Computed values

Mo2P3V (space group P-62m)
functional: r2SCAN
density: 6.63 g/cm³
signed distance to the hull of all other phases (positive above): 9 meV/atom
cohesion energy: 5.12 eV/atom
N(EF): 0.56 per eV per atom